DFT results

At the r²SCAN level, an O atom (bonded to 1 In, 1 Ga and 1 Zn; to 2 In and 1 Ga without the defect; 2.52 Å from the defect) at an O vacancy (charge +2; the missing O was bonded to 1 In and 3 Zn; nearest metals Zn at 1.9 Å, Zn at 2.1 Å, In at 2.6 Å, Zn at 2.9 Å and Ga at 3.3 Å) in amorphous InGaZnO4 (cooled at 270 K/ps) (remark: such values missed their lab check; a learned potential made the glass; includes a lasting rearrangement of the glass; the sign means little, as η is near 1) shows a quadrupole coupling C_Q of ¹⁷O of 5.10 MHz and a field-gradient asymmetry η of 0.93.
According to PBEsol at r2SCAN's lattice, the H-vacancy pair (H_{i}–V_{Hf}) in zircon-type HfSiO4 (q = -3, point group C1) has a bond length H-O (at the defect) of 0.994 Å and a distance H···O (to the nearest acceptor that the defect's H faces) of 2.1 Å.